Simulation summary

Sr2RhAu3Sn4 (P-4m2, no. 115) by DFT (r2SCAN) → CIELAB lightness 76, CIELAB a* 1, CIELAB b* 5, C* (CIELAB color) 6
Mg3In2Ga (Cmmm, no. 65) by DFT (r2SCAN) → CIELAB lightness 92, CIELAB a* -3, CIELAB b* -1, C* (CIELAB color) 4
LaGeSb (Cmcm, no. 63) by r²SCAN+rVV10 → CIELAB lightness 74, CIELAB a* 1, CIELAB b* 2, C* (CIELAB color) 2
Mg3Ni2Si (Fd-3m, no. 227) by DFT (r2SCAN) → CIELAB lightness 83, CIELAB a* 1, CIELAB b* 3, C* (CIELAB color) 3
HfZn2Si (P4/mmm, no. 123) by DFT (r2SCAN) → CIELAB lightness 78, CIELAB a* 1, CIELAB b* -4, C* (CIELAB color) 4
MgIn2Al (P4mm, no. 99) by DFT (r2SCAN) → CIELAB lightness 96, CIELAB a* 0.00, CIELAB b* 0.00, C* (CIELAB color) 0.00
CaIr2ZnSi (P4/nmm, no. 129) by DFT (r2SCAN) → CIELAB lightness 80, CIELAB a* -3, CIELAB b* 6, C* (CIELAB color) 7
SrCaGa3 (Cmcm, no. 63) by DFT (r2SCAN) → CIELAB lightness 76, CIELAB a* 1, CIELAB b* 11, C* (CIELAB color) 11
YSnGe2 (P4/mmm, no. 123) by DFT (r2SCAN) → CIELAB lightness 88, CIELAB a* 2, CIELAB b* 2, C* (CIELAB color) 2
Yb3Ag2Al7 (R-3m) by DFT (r2SCAN) → CIELAB lightness 81, CIELAB a* 0.00, CIELAB b* -1, C* (CIELAB color) 1
Mo5Sb4 (I4/m, no. 87) by DFT (r2SCAN) → CIELAB lightness 75, CIELAB a* -1, CIELAB b* -3, C* (CIELAB color) 3
Ti6ZnC4 (Cmcm, no. 63) by DFT (r2SCAN) → CIELAB lightness 73, CIELAB a* 1, CIELAB b* -2, C* (CIELAB color) 2
Ba2Ca6Rh (Fm-3m, no. 225) by DFT (r2SCAN) → CIELAB lightness 79, CIELAB a* -5, CIELAB b* 4, C* (CIELAB color) 6
LaAu9Ga3 (C2/m, no. 12) by DFT (r2SCAN) → CIELAB lightness 84, CIELAB a* 2, CIELAB b* 7, C* (CIELAB color) 7
Mg2Ag3Al (Cmmm, no. 65) by DFT (r2SCAN) → CIELAB lightness 86, CIELAB a* -1, CIELAB b* -7, C* (CIELAB color) 7
Ca2AuZn7 (P-4m2, no. 115) by DFT (r2SCAN) → CIELAB lightness 92, CIELAB a* -2, CIELAB b* 9, C* (CIELAB color) 9
Ca3Au4Bi (R-3m, no. 166) by DFT (r2SCAN) → CIELAB lightness 82, CIELAB a* 0.00, CIELAB b* 1, C* (CIELAB color) 1
Cu2InSn (Amm2, no. 38) by DFT (r2SCAN) → CIELAB lightness 90, CIELAB a* -2, CIELAB b* 2, C* (CIELAB color) 3
Y2NS (R3m) by DFT (r2SCAN) → CIELAB lightness 62, CIELAB a* -6, CIELAB b* 15, C* (CIELAB color) 16
Ti2IrCu (Fm-3m, no. 225) by DFT (r2SCAN) → CIELAB lightness 70, CIELAB a* -2, CIELAB b* -5, C* (CIELAB color) 5
Er4Ir7Ge6 (Im-3m, no. 229) by DFT (r2SCAN) → CIELAB lightness 76, CIELAB a* -3, CIELAB b* -1, C* (CIELAB color) 3
Ca3In8 (C2/m, no. 12) by DFT (r2SCAN) → CIELAB lightness 86, CIELAB a* 0.00, CIELAB b* 0.00, C* (CIELAB color) 1
HfZr4Rh (C2/m, no. 12) by DFT (r2SCAN) → CIELAB lightness 80, CIELAB a* 1, CIELAB b* 4, C* (CIELAB color) 4
MnRh4Ga3 (Pmmm, no. 47) by DFT (r2SCAN) → CIELAB lightness 75, CIELAB a* 0.00, CIELAB b* 0.00, C* (CIELAB color) 0.00